Er3AsSeS in Imm2 by r²SCAN+rVV10 -> volume 22.0 Å³ per atom
cubic silicon(IV) oxide in #230 by GGA-PBEsol -> shear modulus 34 GPa, Young's modulus 90 GPa; vs experiment: SiO2 (amorphous, fused silica): Young's modulus 72 GPa (298 K); SiO2 (amorphous, glass): shear modulus 31 GPa
rhombohedral ordered Ge0.25Si0.75 in #160 by GGA-PBEsol -> refractive index by PBEsol's electronic permittivity 3.75, lowest phonon that joins the band edges 10.5 meV
cubic NbWTc2 in #225, spin-orbit: if heavy by Eliashberg theory (on r²SCAN's linear response, with PBEsol's spin-orbit correction) -> superconducting temperature by isotropic Eliashberg theory 7.5 K, superconducting temperature by anisotropic Eliashberg theory in r2SCAN, with any correction for spin-orbit coupling 8.0 K, electron-phonon coupling λ 0.78, logarithmic mean energy of the phonons that couple in r2SCAN, with any correction for spin-orbit coupling 19.0 meV, Sommerfeld coefficient γ in r2SCAN, with any correction for spin-orbit coupling 11.15 mJ/(mol K²), London penetration depth without defects in r2SCAN, with any correction for spin-orbit coupling 44 nm
monoclinic ordered Na3BiMgHg0.5Cd0.5O6 in #3 by r²SCAN -> volume 12.4 Å³ per atom
CaAl3 in Pm-3m by r²SCAN -> formation energy -0.14 eV per atom
rhombohedral ordered CsRb1.5K0.5TaO4 in #146 by r²SCAN -> volume 23.7 Å³ per atom
tetragonal Ca4YO5 in #87 by r²SCAN -> shear modulus 86 GPa, Young's modulus 209 GPa
B1 indium monophosphide by G0W0 from r²SCAN -> lifetime of electrons at 2 eV by G0W0 9.1 fs, inelastic mean free path of electrons at 2 eV by G0W0 12.2 nm, inelastic mean free path of electrons at 5 eV by G0W0 3.9 nm, lifetime of holes at 2 eV by G0W0 3.5 fs, inelastic mean free path of holes at 2 eV by G0W0 3.5 nm
CsHgP in Cmcm by HSE -> computed band gap 1.03 eV
(10-11)-oriented hexagonal iridium(VI) oxide surface in #182 by r²SCAN -> work function 6.92 eV
BiCuS in P1 by r²SCAN -> bulk modulus 37 GPa
(041)-oriented orthorhombic K2Cu3Se3 surface in #63 by r²SCAN+rVV10 (remark: perhaps lowered by a distortion) -> surface energy 0.32 J/m²
LaMg3Sb5Se6S6 in Cm by r²SCAN with the gap of HSE06, with independent particles -> highest principal refractive index at 1310 nm 2.95
tetragonal NiNbSbO6 in #102 by r²SCAN+U -> volume 11.3 Å³ per atom
rhombohedral Na2MgNb4O8 in #166 by HSE -> magnetic moment 0.00 μB per atom